{"compound": "EtSH adsorbed on α-cristobalite SiO2(101) with 4.9 single silanols per nm²", "system": "coverage 0.61 per nm², intact", "method": "RPA@PBEsol//r²SCAN+rVV10", "remark": "the same calculation in CCSD(T)-corrected RPA+rSE missed its lab check", "binding energy to the surface (negative if bound) [eV]": -0.47}